According to r2SCAN+rVV10, the reaction F* + H* → HF(g) (recombinative desorption) at facing atoms of two dimer rows (Si-F and Ge-H) on otherwise H-terminated Si(001)-(2×1) (simulation cell of area 2.36 nm²) (remark: a state with two lone dangling bonds may have a lower, spin-polarized form) has an outward dipole moment change Δμ per cell after the reaction step, relative to the surface before it, excluding any gas-phase product of 0.10 e Å.